Simulation summary

* Fe₃Pt₄Ni [Pmma, no. 51], manganese-on-iron substitution (Mn_Fe) (site 2 of 3), 1 of 12 replaced: r2SCAN spin polarization P close to the Fermi level -46.10 %, total spin moment per cell 48.72 Bohr magnetons, largest local spin magnetic moment μ_spin 4.002 Bohr magnetons
* Cs₂HgClBr₃ [Immm, no. 71], (100) face, 10.9 Å thick: HISS+SOC E_vac − E_CBM 3.45 eV
* HfNbS₂Te₂ [P2/m, no. 10], nanosheet, 1L nanosheet: HSE06+D3(BJ) electronic density of states near the Fermi level (within about 0.2 eV) 0.483 states/eV per atom
* Y₃Rh₂Sn [P4/mmm, no. 123], (101) face, 9.7 Å thick: mBEEF calculated Eg 0.00 eV
* cubic FeZrF₆, neutral zirconium vacancy (V_Zr), supercell of 32 atoms: HSE06 electronic density of states near the Fermi level (within about 0.4 eV) 0.055 states/eV per atom, spin polarization P close to the Fermi level -24.31 %, total spin moment per cell 20 Bohr magnetons, largest local spin magnetic moment μ_spin 4.344 Bohr magnetons
* Mg₃Y₂Au₄ [P3̄m1, no. 164], (101̄0) face, 8.2 Å thick: HSE06 E_vac − EF 3.41 eV
* GdMn2Si2 [I4/mmm], (100) surface, 7.7 Å film: HSE03 net magnetic moment μ 2.93 μ_B/atom
* Ta₃TeI₇ [P6₃mc, no. 186]: r2SCAN+D3(BJ)+SOC calculated Eg 0.66 eV